Al(CH3CH(CH2)CH3)2I adsorbed on Al-terminated θ-CuAl2(001) was studied in rev-vdW-DF2 (remark: this method missed its lab check on binding energies), where its G_ads (harmonic), 10 Pa, 200 °C equals -0.28 eV, its G_ads (harmonic), 10 Pa, 300 °C equals 0.01 eV and its G_ads (harmonic), 10 Pa, 400 °C equals 0.30 eV. Ti–N bond cleavage in Ti(OH)3-NH2 (a cluster model of an oxidized titanium nitride surface) by H3PO4 in aqueous solution (1 M etchant, 3 more waters treated explicitly, bond from the metal to the incoming group forms first) was studied in B3LYP-D4/C-PCM (remark: this method missed its lab check; the metal has fewer neighbors than in many solids, so may react far more easily than its film; the metal may hold too few waters; ωB97M-V's barriers on metals are below measured ones), where its Gibbs free energy increase at 25 °C between the two points that define the ωB97M-V barrier equals 46.6 kJ/mol. Within r2SCAN-D4/SMD//B3LYP-D4 with no outer waters, [Al(H2O)6]³⁺ + H2PO2⁻ ⇌ [Al(H2PO2)(H2O)5]²⁺ + H2O in water (ligand, in any protonation state: hypophosphite) (remark: the same calculation in ωB97M-V/SMD missed its lab check; the method's mean absolute error on like measurements is 8.8 log units) is found to have a base-10 logarithm of the binding constant K at 25 °C of 13.5. Within r2SCAN+rVV10, the reaction Si-O + HF → Si-F + H-O of one molecule with one Si-O bond in amorphous-phase SiO2 (attack on Si bonded to 4 O, cleaving one typical 1.63 Å bond to O that bridges 2 Si at 128°) (remark: a learned potential made the glass) is found to have a ZPE correction to the energy of the reactant complex (relative to the isolated molecule and pristine glass) of 0.07 eV, a ZPE correction to the TS energy (relative to the gas-phase molecule and the empty glass) of 0.02 eV and a ZPVE contribution to the reaction energy ΔE_r (w.r.t. the gas-phase reactant and guest-free glass) of 0.11 eV. the gas-phase dissociative ionization e⁻ + Sn(OH)(acac) → Sn(OH)⁺ + acac + 2 e⁻ (acac: acetylacetonato) was studied in ωB97M-V//ωB97X-D3(BJ) (remark: not checked against measurements), where its thermochemical threshold at 0 K equals 10.60 eV. Within PBEsol, La-substituted m-phase Hf0.5Zr0.5O2 (P21/c) with a La cation fraction of 6.25% and a compensating O-vacancy fraction of 1.56% (polar-phase (001) in-plane lattice, ε_∥ = +3%, this phase in its lowest-energy epitaxial orientation, single quasirandom Hf15Zr15La2O63 supercell) (remark: not checked against measurements) is found to have a ΔE relative to the polar Pca2_1 film of -84.5 meV per formula unit. IrCp adsorbed on Ir(111) precovered with 5.8 O per nm² (surface cell area 1.03 nm²) was studied in RPBE//rev-vdW-DF2 (remark: the same calculation in rev-vdW-DF2 missed its lab check on clean surfaces), where its formation energy E_f with respect to solid iridium and gaseous CH4 and H2 equals 6.38 eV and its coverage-induced change in adsorption energy from the clean surface (positive if weaker) equals 0.32 eV. the Rh vacancy on Si-terminated B20 RhSi(110) (non-reconstructed surface, lowest-γ termination) was studied in r2SCAN (remark: not checked against measurements), where its effective formation energy with chemical potentials set by the stoichiometric bulk crystal at 300 °C equals 0.71 eV. Within PBEsol, Al replacing Hf in the Pt(111)/m-HfO2(010)/Pt(111) MIM stack (in the m-HfO2 dielectric, 3.1 Å from the terminating plane of the electrode at interface 1, first shell of 7 O, density per area 9.4×10¹³ cm⁻²) (remark: one site in one model; the defect moves or rebonds away from this site; not checked against measurements) is found to have an E_form at the electrode's E_F, chemical potentials from fcc Al and hcp Hf of 2.19 eV. Within r2SCAN+rVV10, a free-standing ZrO2 slab (parent phase: polar orthorhombic Pca21, orientation: (100), cation layers: 6) (polar along c, each face carrying 2 × 2 F in place of 2 O per 26 Å²) (remark: not checked against measurements) is found to have a projection of the mid-slab polar displacement onto its bulk direction, normalized by the bulk magnitude of 101 %, a mid-film cation–anion polar displacement (in-plane magnitude) of 0.293 Å and a magnitude of the cation off-centring relative to the anions, perpendicular to the surface, at the centre of the film of 0.000 Å. Within r2SCAN, interstitial O in amorphous InGaZnO4 (cooling rate of 3 × 10¹² K/s) (defect charge -1, two Ga–O bonds of 1.82 and 1.86 Å and one In–O bond of 2.22 Å) (remark: a learned potential made the glass) is found to have an atoms-in-molecules (AIM) charge on that oxygen atom of -1.28 e. the gas-phase dissociation Hf(SH)⁺ → Hf⁺ + SH was studied in ωB97M-V//ωB97X-D3(BJ) (remark: not checked against measurements; spin-contaminated; an atom's spin-orbit lowering may be too small), where its D(0 K) equals 3.54 eV.